Compound & Symmetry & Theory & D(E) averaged from about 0.2 eV below to about 0.2 eV above E$_F$ [states/eV per atom] \\
\hline
orthorhombic Ti$_3$Ir$_2$NiGa$_2$Al & Amm2 & SOGGA11 & 0.281 \\